When SnGeO4 (space group P2/c) (-2% biaxial strain in the (001) plane) is calculated with WC (remark: doubtful), the direction-averaged hole mass m$_{h}$ (harmonic mean) is 0.775 m₀.

We ran LDA on monoclinic Sr$_{2}$SiN$_{2}$Cl$_{2}$ (space group C2/m) and found that its direction-averaged hole mass m$_{h}$ (harmonic mean) is 1.450 m₀.

When orthorhombic AlGaAsP (space group Pmm2) (biaxially strained by +1.2% in the (010) plane) is calculated with PBE+D3(BJ), the direction-averaged hole mass m$_{h}$ (harmonic mean) is 0.220 m₀.

We ran GLLB-SC on monoclinic GeSi$_{3}$O$_{8}$ (space group C2) (+1% equibiaxial strain in (001), other strain components zero) (remark: doubtful) and found that its direction-averaged hole mass m$_{h}$ (harmonic mean) is 2.914 m₀.

When orthorhombic lithium orthovanadate (space group Pmn2$_{1}$) (at p = 3 GPa) is calculated with GGA-PBEsol (remark: doubtful), the direction-averaged hole mass m$_{h}$ (harmonic mean) is 2.774 m₀.

We ran AM05 on anatase titanium dioxide (space group I4$_{1}$/amd) (biaxially strained by +1% in the (110) plane) (remark: doubtful) and found that its direction-averaged hole mass m$_{h}$ (harmonic mean) is 1.433 m₀. Experimentally, unstrained TiO2 (anatase, I41/amd) has a hole mass of 0.8 m_e (298 K).

When In2SeS (space group P-6m2) is calculated with PBE+D3(BJ), the direction-averaged hole mass m$_{h}$ (harmonic mean) is 0.167 m₀, the G$_{Hill}$ is 16.10 GPa, the modulus of elasticity (Hill average) is 40.64 GPa, the C11 is 69.33 GPa and the C12 is 24.20 GPa.

When monoclinic W$_{2}$Mo$_{2}$S$_{5}$Se$_{3}$ (space group Cm) (+2.25% [001]/[010] shear strain) is calculated with PBE+D3(BJ), the direction-averaged hole mass m$_{h}$ (harmonic mean) is 0.767 m₀, the energy relative to the unstrained structure is 2.503 meV atom⁻¹ and the σ$_{shear}$ is 1.947 GPa.